First-principles data

one N atom replacing one O atom in a-InGaZnO4 cooled at a rate of 270 K ps⁻¹ (mean over sites) was studied in HSE06 (relaxed in HSE06) (remark: a learned potential made the glass; not checked against measurements, and a related check on crystals missed; the sites that gave a value needn't be typical), where its reaction energy of filling the O vacancy (negative if favourable) (from ½N2, charge 0 when empty and -1 when filled, Fermi level at the conduction band minimum) equals 0.15 eV and its reaction energy of filling the O vacancy (negative if favourable) (from ½N2, charge +2 when empty and -1 when filled, Fermi level at the conduction band minimum) equals -0.04 eV.